Computed values

Crystal; Space group; Case; Method; Remark; Electron affinity [eV]
cubic CaZrF6; Fm-3m; (001) surface, 12.8 Å film; r2SCAN+D3(BJ); -; 2.55
MgCdZnSe3(11-20) surface; P3m1, trigonal; 10.4 Å thick layer; rSCAN; -; 3.90
orthorhombic WP2(100) surface; -; 6.3 Å thick layer; HISS; doubtful; 5.07
CsRbTe3(110) surface; Cmc2_1, orthorhombic; 13.7 Å thick layer; AM05; -; 2.84
CdHgZn2Te4(010) surface; Cm, monoclinic; 6.6 Å thick layer; HSE06; -; 3.39
Gd2S3(001) surface; Pnma, orthorhombic; 7.5 Å thick layer; TM; -; 5.15
ordered Ga0.4Al0.6P(11-20) surface; R3m, rhombohedral; 3.9 Å thick layer; HSEsol; -; 3.57
PdN2O6; -; sheet; HSE06; -; 4.73
beta-AgGaO2(010) surface; -; 7.1 Å thick layer; HSE06; -; 4.70
Pb3CdS2Se2; R-3m; (11-20) surface, 4.2 Å film; r2SCAN; -; 2.97
Li4CuNCl2; Immm; (100) surface, 9.0 Å film; HSEsol; -; 2.83
Li2SnF6; P42/mnm; (001) surface, 13.8 Å film; r2SCAN; -; 2.89
Hf2CN4(10-11) surface; P-3m1, trigonal; 11.3 Å thick layer; PBEsol; -; 2.91
ordered HgSe0.5Te0.5(110) surface; Pmn2_1, orthorhombic; 8.0 Å thick layer; r2SCAN; -; 4.22
In2NAs; Pmc21; (110) surface, 16.9 Å film; PBEsol; -; 4.70
ordered PtS0.5Se1.5; P2_1/m, monoclinic; two-dimensional crystal, thickness 1 layer; r2SCAN+SOC; -; 4.39
Sr4BiTe2Br(100) surface; I4/mmm, tetragonal; 9.9 Å thick layer; AM05; -; 1.80
ordered LaP0.5As0.5(11-20) surface; R-3m, rhombohedral; 4.3 Å thick layer; r2SCAN; -; 2.39
K3BiO4; P-1; (010) surface, 12.3 Å film; HISS+SOC; -; 3.02
As2O3; P2_1, monoclinic; two-dimensional crystal, thickness 1 layer; r2SCAN+D3(BJ)-ATM; -; 2.12
FeP4; -; thin (110)-oriented layer, slab thickness of about 9 Å; PBEsol; -; 4.79
TiP2O6F2; P-3, trigonal; two-dimensional crystal, thickness 1 layer; LDA+U; -; 4.86
Mo2SeTe3; C2/m; sheet, 2 layers; r2SCAN+rVV10; -; 4.14
AgSbS; Pnma; (100) surface, 12.3 Å film; r2SCAN+D3(BJ)-ATM; -; 4.36
Li2O; P42/mnm; (101) surface, 12.4 Å film; r2SCAN; -; 0.80
NiBi2F8; -; two-dimensional crystal; HSE06; -; 3.94
SnPtO4(100) surface; Cmmm, orthorhombic; 6.5 Å thick layer; rSCAN; -; 6.32
CaRhBi(100) surface; Pnma, orthorhombic; 3.6 Å thick layer; HSE06; doubtful: this k-mesh is coarse for a metal; 3.23
NaAlSe2(100) surface; I4/mcm, tetragonal; 15.1 Å thick layer; r2SCAN+D3(BJ)-ATM; -; 3.32
Sn3S4Se2; C2/m; sheet, 1 layer; r2SCAN+D3(BJ); -; 5.15
La3ScO6(010) surface; Amm2, orthorhombic; 14.0 Å thick layer; PBEsol; -; 1.78
CaI2; R-3m, rhombohedral; two-dimensional crystal, thickness 1 layer; r2SCAN+D3(BJ); -; 2.68